Computed values

GeAsSe, Al substituting for Ge (site 2 of 2) in a sheet, 1 in 8; LDA (remark: doubtful); total magnetization of the cell 0.489 μ_B; largest on-site spin moment 0.025 μ_B
GaAl₂In₃S₃Se₃, freestanding sheet; r2SCAN (remark: doubtful); electron affinity 3.47 eV